Compound & Space group & System & Functional & Remark & Result \\
\hline
(101)-oriented alpha-cristobalite SiO₂ with 4.9 Q3 Si-OH surface sites per nm² & - & band of the bend of SiH bonded to two N and O (the higher in wavenumber of 2 such; one mode per cell) at the reacting site after the step O-SiMe3* + SiH(NMe2)3 → O-SiH(NMe2)2* + SiMe3(NMe2) (earlier: SiMe3(NMe2) binds at O-H and loses NMe2 as HNMe2), lateral cell size 1.6 nm² & rev-vdW-DF2 & not checked against measurements; the product may have lower forms & per-cell infrared absorption intensity for light polarized normal to the surface 5.9 km/mol \\
added W atom in a-Si₄O₅N₂ & - & q = 0, ensemble mean over amorphous models, lowest-energy site in each & DD-PBE0 on r2SCAN geometries & not checked against measurements; a learned potential made the glass & formation energy with μ_W set to the energy of an isolated W atom -3.42 eV \\
SiO₂-capped Si₀.₅Ge₀.₅(001) pseudomorphically strained to silicon & - & interstitial H (charge +1; 1.8 Å into the Si0.5Ge0.5 from the interface; nearest its centre are H at 0.0 Å, Si at 1.7 Å and Si at 1.7 Å) in a stack & PBEsol on HSE06 geometries & atoms' shifts narrowly missed their lab check; one small model of the interface; the alloy is an ordered stand-in; includes a wider rearrangement of the stack & defect-induced initial-state Si 2p binding-energy shift for one atom 3.8 Å from the defect center (lower-valued of 2 site types at that distance) 0.39 eV; defect-induced chemical shift of the silicon 2p binding energy (initial state, one atom, higher-valued of 2 environments at 3.8 Å from the defect centre) 0.52 eV; initial-state shift in the 2p binding energy of one germanium atom caused by the defect centered 3.8 Å away 0.33 eV; initial-state shift in the 2p binding energy of one silicon atom caused by the defect centered 3.9 Å away 0.44 eV \\
gas-phase reaction Si(OCH3)3(CH2CH2CH3) + cyclo[NHSiH2NHSiH2] → Si(OCH3)2(CH2CH2CH3)(NHSiH2NHSiH2OCH3) & - & second reactant: a molecular model of a silazane ring of two Si; surface modeled: silicon nitride & r2SCAN-D4//ωB97X-D3(BJ) & not checked against measurements; a structure keeps a stray imaginary mode; a lower saddle may exist & TS enthalpy at 298 K relative to separated reactants (singlet pathway, step 1 of 2) 20.3 kJ/mol \\
step MoOCl₃* + B* → MoOCl₂* + BCl* on Mo(110) with a preadsorbed B coverage of 23.2 nm⁻² & - & simulation cell of 1.12 nm² in the surface plane & RPBE//rev-vdW-DF2 & the clean surface's value is doubtful & change in apparent activation energy relative to the clean surface, both measured from the gas phase 0.41 eV \\
a-In–Ga–Zn–O with cation ratio In:Ga:Zn = 3:2:1 & - & O atom (bonded to 1 In and 2 Ga; 3.90 Å from the defect) at interstitial H (charge +1; as a hydroxyl; nearest metals In at 2.6 Å, In at 2.7 Å, In at 2.7 Å, Ga at 2.8 Å and In at 3.0 Å) & LAK on r2SCAN geometries & such values missed their lab check; a learned potential made the glass & C_Q(¹⁷O) 5.22 MHz \\
AlP:C (F-43m, [C] = 1.5×10²¹ cm⁻³, 6.25% of the P sublattice) & - & neutral dopants on a regular lattice, r2SCAN cell of the dopant-free crystal, SOC off & TASK on r2SCAN geometries & the same calculation in HSE06 missed its lab check & m_opt (pristine host, rigid-band model, equal hole density) 0.653 m_e; bare plasma frequency ω_p of the pristine host under rigid-band p-type doping to the same carrier density 1.79 eV \\
monoclinic ZrO2 & P21/c & La on Zr's site next to a vacancy of O, charge 0, spin 1/2, on the O site with 3 Zr at a mean 2.09 Å, about C1 symmetry, nucleus: La with 7 O at 2.24 to 3.13 Å, part of the defect, 3.38 Å from the atom with the most spin & HSE06 & hardly checked against measurements for such a metal; the isotropic part lacks core polarization & isotropic hyperfine constant a_iso of ¹³⁹La 337 MHz; ¹³⁹La dipolar hyperfine term A_dip (A∥ = A_iso + 2A_dip) 39.0 MHz \\
Si₂H₆* → SiH₃SiH₂* + H* on Rh(211) already carrying 5.6 × 10¹⁴ Cl adatoms/cm² & - & simulation cell of 1.07 nm² in the surface plane & harmonic transition-state theory on rev-vdW-DF2 & this method missed its lab check on clean surfaces' barriers; an adsorbed state may be short-lived; only a state on top of the layer, and a chemisorbed one may have been missed; it may split as it lands; the saddle has no imaginary mode on a rigid slab; the saddle is mainly another motion than the bond's breaking & log10 k_f(200 °C) in s⁻¹ 10.8; log10 k_f(300 °C) in s⁻¹ 10.9; log10 k_f(400 °C) in s⁻¹ 11.1 \\
Si(111), with one OH on each top Si atom & - & ordered monolayer of the silanetriol C8H20O3Si (O-H* + R-Si(OH)3 → O-Si(OH)2R* + H2O, R = octyl), 3.91 molecules per square nanometre, with 2 in the computational cell & rev-vdW-DF2 & this kind of calculation missed its lab check; such changes were mostly too negative; the silanes aren't cross-linked & coating-induced vacuum level shift without band bending 0.56 eV \\
monoclinic (P21/c) ZrO2 with Ba on 6.25% of the cation sites and compensating vacancies on 3.12% of the O sites & - & clamped to the polar phase's (111) plane at -2% biaxial strain, in its own lowest orientation, one quasi-random Zr30Ba2O62 cell & LDA & not checked against measurements & relative energy (polar Pca2_1 film = 0) 41.2 meV per formula unit \\
gas-phase oxidative addition Ir(hfac)(CO) + N2H4 → Ir(hfac)(NH2)2(CO) & - & hfac: hexafluoroacetylacetonate & ωB97X-D3(BJ) & - & ΔS_rxn at 298 K and 1 bar -174.1 J/(mol K); ZPE contribution to the enthalpy of reaction 1.3 kJ/mol \\
B2 Hf1 & P6/mmm & interstitial Ir atom & optB86b-vdW on r2SCAN geometries & not checked against measurements; may not be converged with the cell's size; it pushes an atom of B off its site & solution energy of Ir relative to bulk Ir 8.47 eV \\
supported Al_4 cluster on a single layer of MoSe₂ & - & unreacted on the surface & rev-vdW-DF2 & the same calculation in r2SCAN+rVV10 missed its lab check & heaped or upright form energy, taken relative to the flat-lying form 0.68 eV \\
amorphous In-Ga mixed oxide with a molar In-to-Ga ratio of 1:1 & - & Ga atom (bonded to 5 O; 3.17 Å from the defect) at interstitial H (charge -1; as H on metal; nearest metals Ga at 1.5 Å, In at 2.3 Å, Ga at 3.2 Å, In at 3.3 Å and Ga at 3.3 Å) & LAK on r2SCAN geometries & such values missed their lab check; a learned potential made the glass; usually not the lowest form at this charge & ⁷¹Ga quadrupole coupling constant (C_Q) -19.2 MHz \\
diamond-cubic Ge & Fd-3m & W on Ge's site, at the measured lattice, charge -1, spin 1/2, about D2d symmetry, nucleus: Ge with 4 Ge at 2.45 Å, 8.01 Å from the atom with the most spin, mean of 4 alike & HSE06 & - & site spin magnetisation (Voronoi-cell integration) 0.002 electrons \\